With DFT-PBEsol, we obtain for substitutional Y on the Sc site (YSc) (site 1 of 2) in CaSc₄Se₅ (space group C2/m, No. 12) (1 in 12) a density of states within about 0.4 eV of the Fermi level of 0.481 states/eV per atom.
With DFT-HSE06, we obtain for a neutral Rh vacancy (VRh) in TiRh₄Al₃ (space group P4/mmm, No. 123) (32-atom cell) a density of states within about 0.4 eV of the Fermi level of 0.257 states/eV per atom.
With DFT-r2SCAN, we obtain for Nb₃In (space group P4/mmm, No. 123) a density of states within about 0.4 eV of the Fermi level of 0.614 states/eV per atom.
With DFT-HSE06, we obtain for Zr₂TiNb₃N₆ (space group P3m1, No. 156) a density of states within about 0.4 eV of the Fermi level of 0.272 states/eV per atom.
Calculations on neutral H in an interstitial position (Hᵢ) in Ca₂RhPd (space group Fm-3m, No. 225) (32-atom cell) with OFR2 yield a density of states within about 0.4 eV of the Fermi level of 0.402 states/eV per atom.
Calculations on MgPd3P (space group P-1) with DFT-r2SCAN yield a density of states within about 0.4 eV of the Fermi level of 0.392 states/eV per atom.
With DFT-HSE06, we obtain for Ta₂Fe₃Sn (space group P6₃/mmc, No. 194) a density of states within about 0.4 eV of the Fermi level of 0.594 states/eV per atom, a spin polarisation near the Fermi level of -11.45 % and a largest spin moment on one atom of 3.037 μB.
With DFT-r2SCAN, we obtain for substitutional Pd on the Cu site (PdCu) in BaNiCu₂ (space group R-3m, No. 166) (1 in 16) a density of states within about 0.4 eV of the Fermi level of 0.589 states/eV per atom.
Calculations on La₂Ir₄CuSi₃ (space group P-4m2, No. 115) with r2SCAN+SOC yield a density of states within about 0.4 eV of the Fermi level of 0.477 states/eV per atom.
Calculations on A15 Mo₃Sn with DFT-HSE06 yield a density of states within about 0.4 eV of the Fermi level of 0.455 states/eV per atom.
With MS-B86bl, we obtain for a neutral Ni vacancy (VNi) (12-fold site) in MgNi₃ (space group P-4m2, No. 115) (24-atom cell) a density of states within about 0.4 eV of the Fermi level of 1.137 states/eV per atom.
Calculations on InGeGaTe₃ (space group P3m1, No. 156) with BLYP yield a density of states within about 0.4 eV of the Fermi level of 0.387 states/eV per atom.
Calculations on Ag6TeO8 (space group R-3) with DFT-r2SCAN yield a density of states within about 0.4 eV of the Fermi level of 0.347 states/eV per atom.
With DFT (LDA), we obtain for substitutional S on the N site (SN) (next to 1 Mo and 5 Sc) in Sc₃MoN₄ (space group P2/c, No. 13) (1 in 16) a density of states within about 0.4 eV of the Fermi level of 0.227 states/eV per atom.
Calculations on Hf₃Ta₄C₇ (space group P1, No. 1) with DFT-PBEsol (remark: doubtful: it relaxed to a cell whose proportions differ from the given one's by over 8%) yield a density of states within about 0.4 eV of the Fermi level of 0.261 states/eV per atom.
Calculations on As substituting for Mn in B2 NiMn (space group Pm-3m) (1 in 16) with DFT-r2SCAN yield a density of states within about 0.4 eV of the Fermi level of 0.539 states/eV per atom, a spin polarisation near the Fermi level of -43.96 %, a net spin moment of the cell of 72.08 μB and a largest spin moment on one atom of 3.884 μB.
With r2SCAN+SOC, we obtain for Pt₂B (space group P6₃/mmc, No. 194) a density of states within about 0.4 eV of the Fermi level of 0.480 states/eV per atom.
Calculations on substitutional Bi on the Se site (BiSe) (site 1 of 3) in Ag₂MnSbSe₄ (space group Pmn2₁, No. 31) (6.25% Bi) with DFT-PBEsol yield a density of states within about 0.4 eV of the Fermi level of 0.315 states/eV per atom, a spin polarisation near the Fermi level of 48.63 %, a net spin moment of the cell of 15.49 μB and a largest spin moment on one atom of 3.843 μB.
Calculations on neutral Cu on the Ag site (CuAg) in AgCu₆ (space group R-3, No. 148) (28-atom cell) with DFT-r2SCAN yield a density of states within about 0.4 eV of the Fermi level of 0.290 states/eV per atom.
Calculations on Ca₂Cu₃AlGe₄ (space group P-4m2, No. 115) with DFT-HSE06 yield a density of states within about 0.4 eV of the Fermi level of 0.218 states/eV per atom.
With DFT (LDA), we obtain for Co₅Pt₃Pd₂ (space group P4/mmm, No. 123) a density of states within about 0.4 eV of the Fermi level of 1.217 states/eV per atom, a spin polarisation near the Fermi level of -61.70 % and a largest spin moment on one atom of 1.911 μB.
With r2SCAN+D4, we obtain for a neutral La vacancy (VLa) (next to 1 In and 5 Te) in La₅InTe₄ (space group I4/m, No. 87) (30-atom cell) a density of states within about 0.4 eV of the Fermi level of 0.482 states/eV per atom.
Calculations on Si2GeSn (space group R-3m) with DFT-r2SCAN yield a density of states within about 0.4 eV of the Fermi level of 0.040 states/eV per atom.
With DFT-r2SCAN, we obtain for a neutral Ge vacancy (VGe) (site 1 of 5) in ordered Ge₂.₅Si₂.₅C (space group P1, No. 1) (48-atom cell) a density of states within about 0.4 eV of the Fermi level of 0.133 states/eV per atom.